Simulation summary

## β-silicon nitride, C dopant on a N site next to a C dopant on a N site, charge -1, spin 1/2, on the N site with 3 Si at a mean 1.73 Å and the N site with 3 Si at a mean 1.73 Å, about C3h symmetry, nucleus: C with 3 Si at 1.78 Å, part of the defect and with the most spin, mean of 2 alike
PBEsol on HSE06 geometries results
remark: this charge is never the stable one
isotropic ¹³C hyperfine coupling constant: 57.3 MHz
¹³C anisotropic hyperfine parameter b (A∥ = a + 2b): 35.6 MHz
atomic spin population (Voronoi partitioning): 0.380 electrons

## dissociation step *Mo(C₂H₄)I₃ → *MoI₃ + *C₂H₄ on the (110) facet of Mo
harmonic transition-state theory on r2SCAN+rVV10//rev-vdW-DF2 results
remark: the same calculation in rev-vdW-DF2 missed its lab check on barriers; a bond is so stretched that an adsorbate may be little more than its pieces; the barrier may be far too high, as the path may not begin at the reactant's lowest pose; only an estimate, as no saddle converged
300 °C reverse rate constant per site at unit coverages, log10(k/s⁻¹): 4.2

## an O vacancy in a stack of monoclinic HfO2(001) between TiN(111) electrodes, 7.4 Å from the electrode's outer plane at interface 1, in the monoclinic HfO2, at a site bonded to 3 Hf, 6.3×10¹³ per cm²
LAK results
remark: one site in one model; not checked against measurements
ΔEf at the gate-electrode Fermi level, O₂ molecules as reference: 6.71 eV
ΔE for O scavenging from this site into an inner N site of the electrode, displaced N towards or into the interface (negative if favourable): 6.83 eV
ΔE(O at this site + existing V_N in electrode → O on the N site), negative if downhill: 2.01 eV
energy to move O from this site to the nearer interface (negative if favorable): 1.56 eV

## a-In–Ga–Zn–O with cation ratio In:Ga:Zn = 3:1:2, O atom (bonded to 2 In and 2 Zn at 1.97 to 2.21 Å), defect-free, quenched sample 4
LAK on r2SCAN geometries results
remark: such values missed their lab check; a learned potential made the glass
nuclear quadrupole coupling constant C_Q of ¹⁷O: -1.85 MHz

## gas-phase EI fragmentation PO₂Cl + e⁻ → [POCl]⁺ + O + 2e⁻
ωB97M-V//ωB97X-D3(BJ) results
remark: not checked against measurements
thermochemical threshold Eth(0 K): 15.82 eV

## amorphous InZnO_x (In/Zn = 1/2), In atom (with a share of the trapped electrons; neighbours O at 2.10, 2.30 and 2.33 Å; nearest metal Zn at 2.58 Å; 3.13 Å from the defect) at interstitial H (charge -1; as a hydroxyl; nearest metals Zn at 2.3 Å, Zn at 2.4 Å, Zn at 2.5 Å, In at 2.8 Å and Zn at 3.0 Å)
r²SCAN results
remark: a learned potential made the glass; metals trap two of the electrons, and in HSE06 such forms are almost never as stable as charge +1
change in atomic-sphere s occupancy Δns (same atom, with the defect minus without): 0.18

## yttrium monosilicide (YSi) in Cmcm, randomly distributed Y vacancies, 6.2 per 100 lattice sites, or 12% of the Y sites
LDA on PBEsol geometries results
N(EF): 0.56 states/(eV atom)

## reactant-complex minimum on the gas-phase potential energy surface for SiCl₃(CH₂CH₂CH₃) + Si(NH₂)(OSiH₃)₃ → Si(OSiH₃)₃(NHSiCl₂(CH₂CH₂CH₃)) + HCl, singlet; second reactant: a molecular model of an amino group on oxide; surface modeled: silicon oxynitride
ωB97X-D3(BJ) results
H–Cl distance (bond formed in the reaction): 2.79 Å
H-Cl Mayer bond order (bond formed by the reaction): 0.02